Computed values

At the PBEsol on HSE06 geometries level, a Hf-on-Al substitution paired with a vacancy on the Al sublattice in theta-aluminum oxide (charge 0, spin 1, on the Al site with 4 O at a mean 1.77 Å and the Al site with 4 O at a mean 1.77 Å, about Cs symmetry, nucleus: Al with 4 O at 1.75 to 1.79 Å, 3.17 Å from the atom with the most spin, mean of 2 alike) (remark: the ground state is unsure; the isotropic part lacks core polarization) shows a ²⁷Al isotropic hyperfine coupling constant of -2.39 MHz and a ²⁷Al dipolar hyperfine coupling b (A_∥ = a_iso + 2b) of 0.22 MHz. According to HSE06, Ca on Al's site in wurtzite AlN in P63mc (charge 0, spin 1/2, about Cs symmetry, nucleus: Al with 4 N at 1.86 to 1.94 Å, 1.94 Å from the atom with the most spin) (remark: the isotropic part lacks core polarization) has a ²⁷Al isotropic hyperfine coupling constant of -21.6 MHz and a ²⁷Al dipolar hyperfine coupling b (A_∥ = a_iso + 2b) of 0.93 MHz.